Simulation summary

[r2SCAN on HSE06 geometries] hexagonal La2O3 in P-3m1, native oxygen interstitial complexed with zirconium at the lanthanum position, charge 0, spin 1/2, about Cs symmetry, nucleus: La with 8 O at 2.38 to 2.98 Å, 2.98 Å from the atom with the most spin, mean of 2 alike (remark: this charge is never the stable one; the isotropic part lacks core polarization): isotropic hyperfine constant a_iso of ¹³⁹La = -18.4 MHz, ¹³⁹La dipolar hyperfine term A_dip (A∥ = A_iso + 2A_dip) = -1.26 MHz